r2SCAN+rVV10 predicts that the Nb5VW4(101) surface (#123) (12.5 Å film) has a density of states within about 0.2 eV of the Fermi energy of 0.937 states/eV per atom.
MACE-MPA-0 (machine-learned potential) predicts that Hf4Se (I-42d) has a C44 of 25.48 GPa, a polycrystalline Poisson's ratio ν (Hill average) of 0.384, a polycrystalline longitudinal elastic wave velocity vl of 3.774 km s⁻¹, a transverse wave speed cT in a polycrystalline solid of 1.639 km s⁻¹ and an elastic-constant Debye temperature TD of 199.0 K.
r2SCAN gives Ta13Nb3 (#38) a density of states within about 0.4 eV of the Fermi energy of 1.264 states/eV per atom.
PBEsol predicts that v(O)[0] (2-fold site) in Sb3O4Cl (#13) (32-atom cell, from the pure elements) has a formation energy of 3.25 eV.